With DFT (r2SCAN), we obtain for orthorhombic Sr3Rh2Sn2 [No. 57] a mass density of 6.17 g cm⁻³, an E_compound − E_competing phases of -22 meV/atom, a cohesive energy of 3.94 eV/atom and an electronic DOS g(EF) of 0.43 per eV per atom.
Calculations on chalcopyrite AuInTe2 with r2SCAN+rVV10 yield a mass density of 7.18 g cm⁻³, an E_compound − E_competing phases of 41 meV/atom, a cohesive energy of 3.11 eV/atom and an electronic DOS g(EF) of 0.00 per eV per atom.
Calculations on trigonal ZrTi2C3 [No. 164] with DFT (r2SCAN) yield a mass density of 5.55 g cm⁻³, an E_compound − E_competing phases of 61 meV/atom, a cohesive energy of 7.24 eV/atom and an electronic DOS g(EF) of 0.13 per eV per atom.
Calculations on MgV2Ru3 [P4/mmm] with DFT (r2SCAN) yield a mass density of 8.55 g cm⁻³, an E_compound − E_competing phases of -37 meV/atom, a cohesive energy of 5.35 eV/atom and an electronic DOS g(EF) of 0.44 per eV per atom.
Calculations on tetragonal Sc3HfIr4 [No. 123] with DFT (r2SCAN) yield a mass density of 13.33 g cm⁻³, an E_compound − E_competing phases of 16 meV/atom, a cohesive energy of 6.96 eV/atom and an electronic DOS g(EF) of 0.28 per eV per atom.
Calculations on Zr2BS [P63/mmc] with DFT (r2SCAN) yield a mass density of 5.65 g cm⁻³, an E_compound − E_competing phases of -49 meV/atom, a cohesive energy of 6.51 eV/atom and an electronic DOS g(EF) of 0.40 per eV per atom.
Calculations on cubic SrNi4Bi12 [No. 204] with OFR2 yield a mass density of 10.60 g cm⁻³ and an electronic DOS g(EF) of 0.53 per eV per atom.
With DFT (r2SCAN), we obtain for triclinic Ag16Cu8PdO4(PO4)7 [No. 1] a mass density of 6.22 g cm⁻³, an E_compound − E_competing phases of 109 meV/atom and a cohesive energy of 4.17 eV/atom.
Calculations on cubic Pb15YbSe16 [No. 229] (without spin polarization) with r2SCAN+rVV10 yield a mass density of 8.21 g cm⁻³, a cohesive energy of 3.64 eV/atom and an electronic DOS g(EF) of 0.154 per eV per atom.
With r2SCAN+rVV10, we obtain for Y2CI2 [P-3m1] a mass density of 5.46 g cm⁻³, an E_compound − E_competing phases of -7 meV/atom and a cohesive energy of 5.07 eV/atom.
With DFT (r2SCAN), we obtain for rhombohedral Ti3Nb3Sn2 [No. 155] a mass density of 7.48 g cm⁻³, an E_compound − E_competing phases of 44 meV/atom, a cohesive energy of 5.24 eV/atom and an electronic DOS g(EF) of 1.25 per eV per atom.
With optB86b-vdW, we obtain for 3R-Ta2CS2 a mass density of 9.17 g cm⁻³, an E_compound − E_competing phases of -45 meV/atom and an electronic DOS g(EF) of 0.28 per eV per atom.
With r2SCAN+rVV10, we obtain for PdSb2 [Pa-3] a mass density of 8.45 g cm⁻³, an E_compound − E_competing phases of -55 meV/atom, a cohesive energy of 3.67 eV/atom and an electronic DOS g(EF) of 0.29 per eV per atom. Experiment gives it a density of 8.625 g/cm³ (pyrite, 298 K).
Calculations on hexagonal Ho6NiBi2 [No. 189] with DFT (r2SCAN) yield a mass density of 9.99 g cm⁻³ and an electronic DOS g(EF) of 0.58 per eV per atom.
Calculations on monoclinic Na3Mg2SbS6 [No. 12] with r2SCAN+rVV10 yield a mass density of 3.01 g cm⁻³, an E_compound − E_competing phases of -18 meV/atom and a cohesive energy of 3.57 eV/atom.
Calculations on Nb3Be3B [Fd-3m] with DFT (r2SCAN) yield a mass density of 5.86 g cm⁻³, an E_compound − E_competing phases of 264 meV/atom, a cohesive energy of 5.43 eV/atom and an electronic DOS g(EF) of 0.57 per eV per atom.
Calculations on Ca2PtSi [P21/m] with DFT (r2SCAN) yield a mass density of 5.13 g cm⁻³, an E_compound − E_competing phases of 46 meV/atom, a cohesive energy of 4.48 eV/atom and an electronic DOS g(EF) of 0.33 per eV per atom.
Calculations on orthorhombic LiLaAl [No. 74] with DFT (r2SCAN) yield a mass density of 4.06 g cm⁻³, an E_compound − E_competing phases of 50 meV/atom, a cohesive energy of 3.29 eV/atom and an electronic DOS g(EF) of 0.59 per eV per atom.
Calculations on Ca7HgHf12O32 [Cm] with DFT (r2SCAN) yield a mass density of 7.10 g cm⁻³, an E_compound − E_competing phases of 75 meV/atom and a cohesive energy of 7.00 eV/atom.
Calculations on triclinic Mn2Fe5 [No. 2] with DFT (r2SCAN) yield a mass density of 7.46 g cm⁻³, an E_compound − E_competing phases of 112 meV/atom, a cohesive energy of 4.14 eV/atom and an electronic DOS g(EF) of 0.72 per eV per atom.
With DFT (r2SCAN), we obtain for rhombohedral SrLa3Pt8 [No. 160] a mass density of 14.34 g cm⁻³, an E_compound − E_competing phases of 2 meV/atom, a cohesive energy of 6.03 eV/atom and an electronic DOS g(EF) of 0.52 per eV per atom.
Calculations on CdZn4Te4S [Imm2] with r2SCAN+rVV10 yield a mass density of 5.56 g cm⁻³, an E_compound − E_competing phases of 28 meV/atom and a cohesive energy of 2.71 eV/atom.
With DFT (LDA), we obtain for Na6PdSn2 [R-3m] a mass density of 3.48 g cm⁻³ and an electronic DOS g(EF) of 0.42 per eV per atom.
With DFT (r2SCAN), we obtain for tetragonal ZrAuZn4 [No. 119] a mass density of 9.58 g cm⁻³, an E_compound − E_competing phases of 160 meV/atom, a cohesive energy of 2.66 eV/atom and an electronic DOS g(EF) of 0.30 per eV per atom.
Calculations on Ti2InC MAX phase with r2SCAN+rVV10 yield a mass density of 6.21 g cm⁻³, an E_compound − E_competing phases of -41 meV/atom, a cohesive energy of 5.86 eV/atom and an electronic DOS g(EF) of 0.28 per eV per atom. Experiment gives Ti2InC (P63/mmc) a density of 6.2 g/cm³ (theoretical density from lattice parameters).
Calculations on hexagonal Zr2GaO [No. 194] with DFT (r2SCAN) yield a mass density of 7.05 g cm⁻³, a cohesive energy of 5.82 eV/atom and an electronic DOS g(EF) of 0.612 per eV per atom.
Calculations on cubic Mg31InGe16 [No. 217] with B3LYP yield a mass density of 3.18 g cm⁻³ and an E_compound − E_competing phases of 21 meV/atom.
Calculations on SrAg2SiS4 [I222] with r2SCAN+rVV10 yield a mass density of 4.43 g cm⁻³, an E_compound − E_competing phases of -14 meV/atom and a cohesive energy of 4.20 eV/atom. In the lab, SrAg2SiS4 (tetragonal, I-42m) shows a density of 4.379 g/cm³ (X-ray density).
Calculations on rhombohedral PdAg6 [No. 166] with DFT (r2SCAN) yield a mass density of 10.51 g cm⁻³, an E_compound − E_competing phases of 36 meV/atom, a cohesive energy of 3.05 eV/atom and an electronic DOS g(EF) of 0.24 per eV per atom.
With DFT (r2SCAN), we obtain for orthorhombic Ti2Nb3B6 [No. 38] a mass density of 6.33 g cm⁻³, an E_compound − E_competing phases of 8 meV/atom, a cohesive energy of 6.91 eV/atom and an electronic DOS g(EF) of 0.21 per eV per atom.
With DFT (r2SCAN), we obtain for orthorhombic Cd2ZnSe3 [No. 44] a mass density of 5.48 g cm⁻³, an E_compound − E_competing phases of 9 meV/atom and a cohesive energy of 2.65 eV/atom.
With DFT (r2SCAN), we obtain for gamma′-Ni3Al [No. 221] a mass density of 7.69 g cm⁻³, an E_compound − E_competing phases of -34 meV/atom, a cohesive energy of 4.81 eV/atom and an electronic DOS g(EF) of 0.51 per eV per atom. As measured, it has a density of 7.5 g/cm³ and a cohesive energy of 4.62 eV per atom (L1_2).